| Formula | Space group | Theory | Result |
|---|---|---|---|
| orthorhombic Hf<sub>6</sub>ZrIn | Amm2 | r2SCAN | 5d-projected electron count per Hf site in the occupied bands 3.0; centroid of the occupied Hf 5d PDOS (E<sub>F</sub> = 0) -1.51 eV; 4d-projected electron count per Zr site in the occupied bands 3.1; centroid of the occupied Zr 4d PDOS (E<sub>F</sub> = 0) -1.44 eV; 5s-projected electron count per In site in the occupied bands 1.1; centroid of the occupied In 5s PDOS (E<sub>F</sub> = 0) -6.32 eV |
| monoclinic BiI<sub>2</sub>Br | C2/m | r2SCAN+rVV10 | hole effective mass at 14° from [10−1] 0.56 m_0; hole effective mass at 13° from [101] 1.2 m_0; b-axis hole mass m<sub>h</sub>,b 1.9 m_0 |
| Tl2Au2UTe4 | C2/m | r2SCAN+rVV10 | d<sub>NN</sub>(Au–Te) 2.74 angstrom; d<sub>NN</sub>(U–Te) 3.05 angstrom; d<sub>NN</sub>(Tl–Te) 3.37 angstrom |
| orthorhombic Y<sub>6</sub>Ru<sub>5</sub>Au | Immm | r2SCAN | imaginary part of the interband dielectric function at 0.5 eV 59; imaginary part of the interband dielectric function at 0.75 eV 33; imaginary part of the interband dielectric function at 1 eV 26; imaginary part of the interband dielectric function at 1.25 eV 22; imaginary part of the interband dielectric function at 1.5 eV 18; imaginary part of the interband dielectric function at 2 eV 11 |
| CdBeS2 | I-42d | r2SCAN | bulk-to-shear modulus ratio 2.18; longitudinal acoustic velocity 5.52 km/s; transverse elastic wave velocity v<sub>t</sub> 2.95 km/s; mean sound velocity v<sub>m</sub> 3.29 km/s; θ<sub>D</sub> 367 K; minimum phonon thermal conductivity 0.89 W/(m·K) |
| monoclinic Pr<sub>2</sub>NiZrO<sub>6</sub> | P2<sub>1</sub>/c | r2SCAN+U | single-crystal elastic constant C44 91.5 GPa; single-crystal elastic constant C55 72.8 GPa; single-crystal elastic constant C66 70.7 GPa; single-crystal elastic constant C15 0.8 GPa; single-crystal elastic constant C25 -0.2 GPa; single-crystal elastic constant C35 -2.5 GPa |
| La2Ir3CuGa4 | P-4m2 | r2SCAN | mean Bader basin volume V<sub>Bader</sub> of La 20.9 Å³; mean Bader basin volume V<sub>Bader</sub> of Ir 24.7 Å³; mean Bader basin volume V<sub>Bader</sub> of Cu 15.1 Å³; mean Bader basin volume V<sub>Bader</sub> of Ga 14.4 Å³ |
| Zr8Sn | I4/mmm | r2SCAN | mean Bader basin volume V<sub>Bader</sub> of Zr 21.9 Å³; mean Bader basin volume V<sub>Bader</sub> of Sn 30.4 Å³ |
| KLi2CuF8 | P-1 | r2SCAN shifted to the HSE06 gap | calculated absorption onset energy minus bandgap 0.06 eV; E<sub>onset</sub> (direct absorption, α = 10/μm) 2.48 eV; direct-transition absorption coefficient α(589 nm) 2.4 per μm; ideal solar cell efficiency for a 0.5 μm thick absorber with direct absorption only 22.9 % |
| tetragonal CoRuIr<sub>6</sub> | P4/mmm | r2SCAN | net magnetic moment μ 0.0 μB/atom |
| rhombohedral Ba<sub>2</sub>Au<sub>6</sub>SnSi | R-3m | r2SCAN | Fermi-level DOS including spin-orbit effects 0.37 per eV per atom |
| monoclinic Ti<sub>2</sub>CoSi<sub>2</sub> | C2/m | r2SCAN | single-crystal elastic constant C44 113 GPa; single-crystal elastic constant C55 102 GPa; single-crystal elastic constant C66 114 GPa; single-crystal elastic constant C15 2.8 GPa; single-crystal elastic constant C25 6.0 GPa; single-crystal elastic constant C35 10.4 GPa |
| monoclinic C<sub>11</sub>H<sub>11</sub>N<sub>3</sub>O | P2<sub>1</sub> | r2SCAN+rVV10 | 2p-projected electron count per C site in the occupied bands 2.7; C 2p-band center vs. VBM (occupied states) -5.31 eV; 1s-projected electron count per H site in the occupied bands 0.6; H 1s-band center vs. VBM (occupied states) -6.42 eV; 2p-projected electron count per O site in the occupied bands 4.7; O 2p-band center vs. VBM (occupied states) -3.80 eV |
| orthorhombic magnesium tantalate | Pbcn | r2SCAN | avg. Bader charge (Mg) 1.78 e; avg. Bader charge (Ta) 3.00 e; avg. Bader charge (O) -1.30 e |
| RbTlCeF6 | P42nm | r2SCAN | VB1–VB2 splitting 0.00 eV |
| tetragonal Hf<sub>2</sub>NbAg | P4/mmm | r2SCAN | hyperbolic bandwidth 0.00 eV; average interband contribution to Im(ε) in the 800–2500 nm range 40 |